{"formula": "In3GaP3Sb", "sg": "Amm2", "case": "(010) surface, 8.4 Å film", "xc": "DFT-HSE06", "ionization potential [eV]": 4.9}
{"formula": "Hf2Pt3S7Se3", "sg": "Cm", "case": "sheet, 1 layer", "xc": "HSEsol+SOC", "calculated electronic band gap [eV]": 1.5}
{"formula": "C1 Cd1 N2", "sg": "R-3m, rhombohedral", "case": "Pb-for-Cd substitution (PbCd), 1 in 13", "xc": "GAM", "remark": "doubtful: it includes the strain energy of another functional's geometry", "substitution energy [eV]": 0.2}
{"formula": "β-Ge3N4", "sg": "P63/m", "xc": "DSH", "calculated largest energy gap near the Fermi level [eV]": 4.616, "calculated HOMO-LUMO gap [eV]": 4.616}
{"formula": "Pt1 Sc6 Sn2", "sg": "P31m, trigonal", "xc": "DFT-HSE06", "electronic density of states near the Fermi level (within about 0.4 eV) [states/eV per atom]": 0.782}
{"formula": "Cu3NbS3Se", "sg": "R3m", "case": "neutral Nb vacancy, 32-atom cell", "xc": "DD-r2SCANH", "calculated largest energy gap near the Fermi level [eV]": 1.232, "calculated HOMO-LUMO gap [eV]": 0.000, "net μ_spin per cell [μ_B]": 1, "maximum local spin moment [μ_B]": 0.213}
{"formula": "TaMo2B2", "sg": "P4/mbm", "case": "(100) surface, 12.1 Å film", "xc": "DFT-r2SCAN", "calculated electronic band gap [eV]": 0.0}
{"formula": "Cd2Hg3STe4", "sg": "Cm", "case": "(010) surface, 9.0 Å film", "xc": "optPBE-vdW", "remark": "doubtful: it includes the strain energy of another functional's geometry", "surface formation energy [J/m2]": 0.2}
{"formula": "Ni2 Sc2 Zr3", "sg": "C2/m, monoclinic", "xc": "DFT-r2SCAN", "electronic density of states near the Fermi level (within about 0.2 eV) [states/eV per atom]": 1.003}
{"formula": "Ga4N2PAs", "sg": "Cm", "case": "neutral As interstitial, 32-atom cell", "xc": "DFT-PBEsol", "remark": "doubtful: the cell isn't fully relaxed", "electronic density of states near the Fermi level (within about 0.4 eV) [states/eV per atom]": 0.167}
{"formula": "Se1 Zn1", "sg": "R3m, rhombohedral", "case": "(11-20)-oriented surface, 4.0 Å film", "xc": "HSEsol", "ionization potential [eV]": 6.6, "experiment": "Se1 Zn1 (phase not stated): ionisation energy 6.82 eV (photothreshold)"}
{"formula": "Ca6 Ni1 Sb2", "sg": "P-62m, hexagonal", "case": "Sn-for-Sb substitution (SnSb), 1 in 12", "xc": "DFT-HSE06", "substitution energy [eV]": 1.2}
{"formula": "Fe1 O5 Ti2", "sg": "P-1, triclinic", "xc": "r2SCAN0", "calculated largest energy gap near the Fermi level [eV]": 2.912, "calculated HOMO-LUMO gap [eV]": 2.912, "maximum local spin moment [μ_B]": 3.640}
{"formula": "As3 Ga1 In4 P2", "sg": "C2, monoclinic", "case": "(100)-oriented surface, 18.7 Å film", "xc": "DFT-PBEsol", "ionization potential [eV]": 4.6}
{"formula": "Ir1 Ti2", "sg": "I4/mmm, tetragonal", "case": "neutral Ir vacancy (VIr), 27-atom cell", "xc": "DFT-r2SCAN", "electronic density of states near the Fermi level (within about 0.4 eV) [states/eV per atom]": 0.649}
{"formula": "Y2RhAl4Ge2", "sg": "I4/mmm", "case": "(001) surface, 9.8 Å film", "xc": "DFT-r2SCAN", "electronic density of states near the Fermi level (within about 0.2 eV) [states/eV per atom]": 0.594}